DFT results

- Br4KLi3 (space group No. 121): DFT-r2SCAN magnetic moment 0.00 μ_B/atom
- Li3PdSi (space group No. 160): DFT-PBEsol phonon-limited resistivity along the most conductive direction at 300 K 9.09 μΩ-cm, resistivity anisotropy ρ_max/ρ_min 15.42, phonon-limited electrical resistivity at 77 K from the Ziman formula 1.84 μΩ-cm, temperature coefficient of the phonon-limited resistivity at 300 K 0.38 % per K, Drude transport lifetime τ_tr at T = 300 K 15.2 fs, plasma frequency (PBEsol) 4.94 eV